Q: What does PET-OMat-S (machine-learned potential) give for Sc2S (space group P4/nmm) (-0.75% biaxial strain in the (100) plane) (remark: without LO-TO splitting)?
A: The top optical phonon is 355 cm-1.

Task: estimate the PET-MAD-S 1.6 (machine-learned potential) result for V2MoPd (space group P4/mmm).
Answer: bulk modulus 188 GPa

Task: estimate the PET-OMAD-S (machine-learned potential) result for HfV3P2 (space group I4mm) (-1.5% isotropic strain within the (110) plane).
Answer: energy relative to the unstrained cell 8.708 meV/atom and mean in-plane stress, positive in tension -7.011 GPa

Q: What does r2SCAN meta-GGA give for LaZnSi (space group P-6m2)?
A: The density of states within about 0.2 eV of the Fermi level is 0.676 states/eV per atom, the mean Fermi velocity is 3.395 10⁵ m/s, the Drude plasma energy (mean over directions) is 3.426 eV, the Drude plasma energy (in the basal plane) is 3.664 eV, the Drude plasma energy (along c) is 2.892 eV and the resistivity times mean free path, ρλ (mean over directions) is 18.48 10⁻¹⁶ Ω m².